| compound | case | method | remark | ΔE_bulk of the parent phase relative to the m-phase (P21/c) [meV per cation] |
|---|---|---|---|---|
| slab model of the tetragonal Hf0.5Zr0.5O2 (110) surface (P42/nmc, free-standing, 2 cation layers) | hkl in the 3.6 × 3.6 × 5.2 Å cell setting, plane-by-plane Hf/Zr alternation, pristine surfaces, symmetry enforced | r2SCAN on r2SCAN+rVV10 geometries | not checked against measurements | 114.1 |
| slab model of the tetragonal HfO2 (100) surface (P42/nmc, free-standing, 8 cation layers) | bare slab, Miller indices for a 3.6 × 3.6 × 5.2 Å cell | one-shot HSE06 on r2SCAN+rVV10 orbitals and geometries | not checked against measurements | 155.5 |
| isolated slab with 8 metal-atom layers built from bulk ferroelectric Pca21 ZrO2 in the (101) orientation | polarization along c, HCl adsorbed on both sides, 3 per side per 37 Å² surface cell | r2SCAN+rVV10 | not checked against measurements | 34.8 |